With binary-encounter-Bethe (BEB) theory on G0W0 levels//ωB97X-D3(BJ), we obtain for gaseous Ga(MeCp)Me (name: methyl(methylcyclopentadienyl)gallium) (remark: not checked against measurements) an E(σ$_{max}$) for electron-impact ionization of 70 eV. Calculations on F on O's site next to N on O's site in HfSiO4 [I41/amd] (charge 0, atom: N with 1 Si at 1.62 Å and 2 Hf at 2.08 to 2.13 Å, part of the defect) with r2SCAN yield a ground-state q$_{Bader}$(N) of -1.92 e.